With r2SCAN, we obtain for a substitutional carbon impurity at the oxygen site complexed with a vacant oxygen site in baddeleyite-type HfO2 (O sites: CN = 3 to Hf, d_avg = 2.08 Å, and CN = 3 to Hf, d_avg = 2.08 Å, M = 1 μB (q = +3), 0 μB (q = +2), metastable at q = +2) (remark: it has rearranged away from the named sites; one charge is never the lowest (negative U); such values missed their lab check) a luminescence band width at 0 K for capture of an electron by the defect with charge +3 of 0.45 eV.
With r2SCAN, we obtain for Ru on Ni's site in NiAl (Pm-3m) (CsCl type structure, 108-site supercell) a Ru site moment, m(Ru) of 0.00 μ_B.
With PBEsol, we obtain for a 3-atom Mn cluster on α-cristobalite SiO2(101) with 4.9 F per nm² (unreacted with the surface) (remark: the same calculation in r2SCAN+rVV10 missed its lab check; the flat form isn't level) a heaped or upright form energy, taken relative to the flat-lying form of -1.34 eV.
Calculations on the band of the O-H stretch of OH bonded to Ga (one mode per cell) at the reacting site before the step O-H* + AlMe3 → O-AlMe2* + CH4 on amorphous InGaZnO4 with 6.9 OH/nm² (1.2 nm² surface cell) with PBEsol (remark: not checked against measurements; one small patch, and a learned potential made the glass; rough, from few k-points) yield a per-cell infrared absorption intensity summed over x and y in the surface plane of 14 km/mol.
Calculations on substitutional bismuth complexed with interstitial silicon in Si (net spin moment: 1 μB for charge 0, 0 μB for charge -1) with HSE06 (remark: it has rearranged away from the named sites; such values missed their lab check) yield a luminescence band width at 0 K for capture of an electron by the defect with charge 0 of 0.06 eV and an emission bandwidth at 0 K for hole capture by a center of charge -1 of 0.06 eV.
Calculations on the reaction Rh(EtCp)(cod)* + O* → Rh(cyclo[C(CHCH3)CHCHCHCH])(cod)* + OH* on Rh(100) (cod: 1,5-cyclooctadiene) with harmonic transition-state theory on optB88-vdW//rev-vdW-DF2 (remark: the same calculation in rev-vdW-DF2 missed its lab check on barriers; an adsorbate's ring lies on the surface, and has nearly left its metal) yield a common logarithm of the rate constant of the back reaction in s⁻¹ per site, at 300 °C and unit coverages of -10.8.
Calculations on H atom adsorbed on Ru(0001) precovered with 1.9 methylcyclopentadienyl (MeCp) groups per nm² (supercell area of 1.59 nm²) with rev-vdW-DF2 (remark: this method missed its lab check on clean surfaces) yield a ΔEf (vs. H2(g)) of -0.67 eV.